With r2SCAN with HSE06's shift, we obtain for amorphous 46Al2O3–54SiO2 (mol%) (remark: a learned potential made the glass) a calculated optical band gap E_g from the Tauc plot of 6.090 eV and a RI at 633 nm of 1.607.